{"compound": "Nb6AlGaC2", "space_group": "Amm2", "method": "MS2", "DOS within ~0.4 eV of E_F [states/eV per atom]": 0.441}
{"compound": "tetragonal Ba1 La4", "space_group": "I4/mmm", "system": "neutral barium antisite on the lanthanum site (next to 12 La), 25-atom cell", "method": "GGA-PBEsol", "DOS within ~0.4 eV of E_F [states/eV per atom]": 1.504}
{"compound": "SrLaRu2Ge2", "space_group": "P4mm", "system": "neutral Ru vacancy, 24-atom cell", "method": "GGA-PBEsol", "DOS within ~0.4 eV of E_F [states/eV per atom]": 0.690}
{"compound": "cubic Lu2 O7 Ru2", "space_group": "Fd-3m", "system": "lead replacing ruthenium, 1 in 8", "method": "r²SCAN", "DOS within ~0.4 eV of E_F [states/eV per atom]": 0.184, "spin polarisation near the Fermi level [%]": -97.24, "total magnetic moment per cell [μB]": 14, "largest local spin magnetic moment μ_spin [μB]": 1.360}